DFT results

crystal; system; theory; remark; result
clean Cu(111); Ga atom (bonded to 3 F, and to Cu of the surface) of intact adsorbed GaF3, θ = 1.14 nm⁻²; PBEsol ΔSCF on r2SCAN+rVV10 geometries; not checked against measurements; core-level Ga 2p3/2 binding-energy shift (relative to Ga bonded to 3 F in gaseous GaF3, after adding the adsorbate-free surface's work function) -5.81 eV
the reaction Ru(PhEt)(chd)(g) + 37/2 O2(g) → Ru(s) + 14 CO2(g) + 9 H2O(g); PhEt: ethylbenzene, chd: 1,3-cyclohexadiene; ωB97M-V with measured sublimation enthalpies; this method missed its lab check; reaction enthalpy at 298 K -80.27 eV
the gas-phase abstraction SiH2I2 + SiCl3 → SiH2I + SiCl3I; -; PW6B95-D3(BJ)//ωB97X-D3(BJ); -; reaction enthalpy at 298 K 1.2 kJ/mol
amorphous HfO2 with 6.7 OH per nm²; "C atom (in a molecule with no bond to the surface; bonded to H and 2 C; one of 2 alike) of intact adsorbed pyrrole, coverage 0.84 per nm²"; r2SCAN ΔSCF on r2SCAN+rVV10 geometries; "not checked against measurements; one small patch, and a learned potential made the glass"; "core-level C 1s binding-energy shift (relative to C bonded to H and 2 C in gaseous pyrrole) -0.81 eV; initial-state part of the C 1s shift (relative to C bonded to H and 2 C in gaseous pyrrole) 0.51 eV; final-state (screening) part of the C 1s shift (relative to C bonded to H and 2 C in gaseous pyrrole) -1.32 eV"
3C-SiC; vacancy–boron defect pair (V_{C}–B_{C}), 3C polytype, charge 0, spin 1/2, about Cs symmetry, nucleus: Si with 3 C at 1.87 to 1.92 Å, with the most spin; hybrid DFT (HSE06); the isotropic part lacks core polarization; "isotropic ²⁹Si hyperfine coupling a -159 MHz; axial ²⁹Si hyperfine coupling b (A∥ = a + 2b) -20.8 MHz"
Ta substituting for Al at the coincidence interface of RuAl(110) with Ti-terminated TiN(111); Γ = 1/1.64 atoms/nm², 13:21 interface supercell, twisted by 11.3°, TiN lattice strained 1.7% and -1.2%; RPBE; "not checked against measurements; an idealized interface, with no sites tried inside the TiN"; segregation energy from a substitutional site in bulk RuAl (negative if bound) (most stable site) 0.03 eV
hydroxylated tetragonal SrTiO₃(001), SrO-terminated, with 3.3 OH bridging two Sr and 3.3 lattice OH per nm²; etch step *Ti + *OH + HF(g) + NH3(g) → *Ti-F + H2O(g) + NH3(g) (HF turning OH into H2O, with NH3 as the proton's relay, with its F going to Ti), periodic surface cell, 1.21 nm² in area; rev-vdW-DF2//r2SCAN+rVV10; "not checked against measurements; a better way to the gas may need less; a higher saddle may lie on the way; the saddle covers only a later part of the step; the surface is metastable, as it has a lower form"; overall barrier (largest rise from any state to a later one, desorption included) 2.34 eV
reaction Rh(acac)(cod)* → Rh(cyclo[CH2CH2CHCHCH2CHCHCH])(acac)* + H* on Rh(111) precovered with 5.7 NH per nm²; 1.57 nm² cell, acac: acetylacetonate, cod: 1,5-cyclooctadiene; rev-vdW-DF2; "this method missed its lab check on clean surfaces' barriers; any barrier to entering the layer is left out"; energy of the transition state relative to the gas-phase reactant 0.30 eV
cubic GaAs; sodium substituting for gallium (Na_{Ga}), charge -1, spin 1/2, about C3v symmetry, nucleus: As with 3 Ga at 2.40 to 2.41 Å and 1 Na at 2.65 Å, 4.55 Å from the atom with the most spin, mean of 3 alike; r2SCAN on HSE06 geometries; -; "quadrupole coupling eQVzz/h of ⁷⁵As -120 MHz; net spin on the atom (in its Voronoi cell) 0.018 electrons"
Ir(111)-(2×2) with 0.25 ML of O in fcc sites; "surface Ir atom (bonded to H and 9 Ir; 1.2 Å below the adsorbate-free surface's top heavy atom; one of 3 alike) beside intact adsorbed Al(NMe2)3, θ = 0.98 nm⁻²"; PBEsol ΔSCF on r2SCAN+rVV10 geometries; its lab check passed, but had no case like this; "core-level Ir 4f7/2 binding energy (from the Fermi level, calibrated to one measured line) 60.35 eV; core-level Ir 4f7/2 binding-energy shift (relative to the substrate's own line) -0.45 eV"
(0001)-oriented β-Si₃N₄ with 6.0 NH₂ and 6.0 NH surface species per nm²; loss peak (mostly the scissor of NH2 bonded to Si) in the infrared difference spectrum (after less before, reacting groups only, field normal to the surface, 20 cm-1 line width) of the step N-H* + HfCl4 → N-HfCl3* + HCl, computational cell 1.5 nm² in area; r2SCAN+rVV10; "such values missed their lab check in r2SCAN+rVV10; the product may have lower forms"; harmonic wavenumber 1532 cm-1
V_O+H complex in a-InSiO with In:Si = 14:1; 9 potential electron traps sampled, Fermi level at the conduction band bottom; HSE06 (relaxed in HSE06); "a learned potential made the glass; not checked against measurements"; share of sites whose stable charge is +1 100 %
near-interface Ga dangling bond (N3 backbonds) + OH, SiO₂ on polar GaN; in the GaN, 0.6 Å away from interface 1 with SiO₂, gallium face (0001); hybrid DFT (HSE06); "one site in one model; the passivant also bonds to other atoms"; net spin moment (charge state 0) 0.00 μB
fluorinated β-Ga2O3(010), with 11.6 F per nm²; reaction Ga(dmae)2* + F* + Hdmae(g) → Ga(dmae)3* + HF(g) (dmae = 2-dimethylaminoethoxide) at a top Ga atom (originally bonded to 3 F and 2 O), 1.37 nm² cell; HSE06-D3(BJ)//r2SCAN+rVV10; "not checked against measurements; a state may be metastable; crowded by its periodic images; the surface is metastable, as it has a lower form"; reaction energy of the ligand's uptake -0.17 eV
clean (110) surface of InSb; neutral As atom on Sb's site, slab model with a 1.80 nm² lateral cell; r2SCAN+rVV10; -; "mean length of the As atom's bonds to the host (in the top atomic layer) 2.64 Å; mean length of the As atom's bonds to the host (in the second atomic layer) 2.67 Å; mean length of the As atom's bonds to the host (in the third atomic layer) 2.69 Å; mean length of the As atom's bonds to the host (in the fourth atomic layer) 2.67 Å; mean length of the As atom's bonds to the host (in the sixth atomic layer) 2.67 Å"
amorphous Ga-Zn mixed oxide with a molar Ga-to-Zn ratio of 2:1; "O atom (bonded to 2 Ga and 2 Zn; 2.66 Å from the defect) at an O vacancy (charge +2; the missing O was bonded to 2 Ga and 2 Zn; nearest metals Ga at 2.1 Å, Ga at 2.3 Å, Zn at 2.4 Å, Zn at 2.7 Å and Ga at 3.6 Å)"; HSE06 on r2SCAN geometries; "such values missed their lab check; a learned potential made the glass"; quadrupole coupling C_Q of ¹⁷O -4.12 MHz